First-principles data

C on O's site with added H near the interface of amorphous SiO2 on amorphous InGaZnO4, 1.2 Å into the amorphous SiO2 from interface 1 / DFT-HSE06 (remark: one site in one model; shallow levels aren't counted; the passivant doesn't stay bonded at the defect; includes a wider rearrangement of the stack) / stable charge with the Fermi level at the VBM of amorphous InGaZnO4 7 e / stable charge with the Fermi level at the CBM of amorphous InGaZnO4 -1 e
N-on-O substitutional defect near the amorphous Al2O3/amorphous InGaZnO4 heterointerface, d = 0.4 Å from interface 2 into a-Al2O3, first shell 2 Al / 2 In / DFT-r2SCAN (remark: one site in one model; shallow levels aren't counted; includes a wider rearrangement of the stack; a more oxidized form may be more stable) / stable charge with the Fermi level at the VBM of amorphous InGaZnO4 5 e / stable charge with the Fermi level at the CBM of amorphous InGaZnO4 -1 e
near-interfacial O_i defect in an a-HfO2/a-InGaZnO4 stack, 0.8 Å into the amorphous InGaZnO4 from interface 2, bonded to 1 Hf + 1 In + 1 O at charge +1, bonded to 1 Ga + 2 Hf at charge -2 / HISS (remark: one site in one model; shallow levels aren't counted; includes a wider rearrangement of the stack) / stable charge with the Fermi level at the VBM of amorphous InGaZnO4 1 e / stable charge with the Fermi level at the CBM of amorphous InGaZnO4 -2 e